{"compound": "clean (100) surface of silicon with p(2×2) ordering of buckled dimers", "system": "N atom (bonded to H and 2 Si, and to Si of the surface) of intact adsorbed SiMe3(NHSiMe3), adsorbate coverage of 0.85 per nm²", "method": "r2SCAN ΔSCF on r2SCAN+rVV10 geometries", "remark": "its lab check passed, but had no case like this; at best metastable, as a reacted form is lower", "nitrogen 1s ionisation energy referred to the adsorbate-free surface's vacuum level after calibration against a single measured line [eV]": 404.55}